Simulation summary

Task: estimate the LDA result for PdTe₅(100) in P2/m, #10 (t_film = 20.3 Å) (remark: doubtful: it includes the strain energy of another functional's geometry).
Answer: γ_surf 0.42 J m-2